r2SCAN+SOC run on LiBi (space group P4/mmm) finished: electronic density of states near the Fermi level (within about 0.2 eV) = 0.309 states/eV per atom, average Fermi velocity = 11.86 10⁵ m/s
DFT (PBEsol) run on Ta2S3, (110) film, ~11 Å thick finished: electronic density of states near the Fermi level (within about 0.2 eV) = 0.420 states/eV per atom
B3LYP run on SrPdF6 (space group R-3m), sulfur substituting for fluorine, 1/24 substitution finished: calculated widest band gap in the vicinity of the Fermi level = 2.598 eV, calculated electronic gap between occupied and empty levels = 2.598 eV, total spin magnetic moment of the cell = 1 μ_B, highest spin moment of any atom = 0.645 μ_B
HSE06 hybrid DFT run on CdAt3 (space group C2), tellurium substituting for astatine (site 1 of 4), 1/24 substitution finished: calculated electronic gap between occupied and empty levels = 1.264 eV, total spin magnetic moment of the cell = 1 μ_B, highest spin moment of any atom = 0.585 μ_B
HSE03 run on Ta2Fe3Co (space group P63/mmc), (10-10) slab, film thickness 12.2 Å finished: calculated VBM–CBM gap = 0.00 eV
HSE06 hybrid DFT run on CdHg2SeTe2 (space group C2) finished: calculated VBM–CBM gap = 1.89 eV
DFT (PBEsol) run on TaRhP (space group Pnma), (010) surface, 5.6 Å film finished: E_vac − EF = 4.68 eV
MACE-MPA-0+D3(BJ) (machine-learned potential) run on AgCdInSe3 (space group Cm) finished: lowest optical phonon frequency at Γ (imaginary shown as negative) = 22.72 cm-1